Calculated properties

ordered In0.25Al0.75As [P-43m], cobalt-for-aluminum substitution, an ordered alloy by HSE06 hybrid DFT (remark: this method missed its lab check on levels) -> ZPL energy for electron capture by the 0 charge state 1.89 eV, relaxation energy for electron capture in charge state 0 0.14 eV, average phonon energy for electron capture in charge state 0 27 meV, lower bound on the HR factor for electron capture at charge 0 5.1, classical ΔE_b for nonradiative electron capture at charge 0 5.53 eV, E_em (radiative e⁻ capture, initial charge 0) 1.75 eV